DFT results

YVOSe2 [C2/m], neutral Se vacancy (3-fold site), 30-atom cell; r²SCAN; average outward breathing displacement of the defect's nearest neighbours 0.205 Å; largest displacement of a host atom 0.242 Å